Calculated properties

crystal  system  theory  remark  lower bound on the mean static permittivity  lower bound on the static permittivity along a  lower bound on the static permittivity along b  static dielectric tensor component ε_cc
(Mg, Sb) co-doped rutile TiO2 with 1 Mg and 2 Sb on Ti sites in 16 formula units  most stable arrangement identified, unstressed, Cm (No. 8), ideal rutile frame with a ≤ b, mechanically clamped monodomain at 0 K  r2SCAN+rVV10 with PBEsol's Born charges and ε∞  this method missed its lab check; the rutile cell can't hold a distortion that may lower it; a very soft mode makes the permittivity uncertain along one axis; functionals disagree on whether it's polar; the cell is polar, so this may be a frozen ferroelectric's response; its symmetry isn't settled; undoped rutile TiO2 comes out much too soft  820  980  980  650